Task: estimate the rev-vdW-DF2 result for SiH2Cl adsorbed on the Si-terminated HfSi(210) surface (b < c < a) (remark: this method missed its lab check).
Answer: formation energy referenced to gas-phase SiH4, HCl and H2 -2.09 eV

Task: estimate the transition-state theory on rev-vdW-DF2//r²SCAN+rVV10 result for tetrakis(dimethylamido)hafnium adsorbed on a full inhibitor layer of butanethiol (bound by BuSH + OH* → C4H9S* + H2O; 3.1 per nm²), less one molecule per cell, on amorphous Ta2O5 with 4.7 OH/nm² (A = 1.27 nm², P = 10 Pa) (remark: not checked against measurements; one patch of a glass that a learned potential made; the slab has a lower form; with estimated vibrations).
Answer: base-10 logarithm of the equilibrium fractional coverage of the intact adsorbate at 250 °C, without reactions -9.8

Q: What does rev-vdW-DF2 give for CoCp2 adsorbed on Ru(0001), with a quarter layer of O in hcp hollows (2×2) (non-dissociative adsorption, θ = 0.99 nm⁻²) (remark: not checked against measurements)?
A: The adsorption energy (negative if bound) is -1.59 eV.

Q: What does PBEsol ΔSCF on r²SCAN+rVV10 geometries give for a surface Al atom (bonded to 5 O; 1.3 Å below the adsorbate-free surface's top heavy atom) beside the adsorbed product of the step OH* + CF3COOH → O2CCF3* + H2O on hydroxylated α-Al2O3(0001), with 15.3 bridging OH per nm² (coverage 0.73 per nm²) (remark: its lab check passed, but had no case like this; the product may have lower forms)?
A: The Al 2p3/2 core-level shift with respect to the substrate line is 0.40 eV.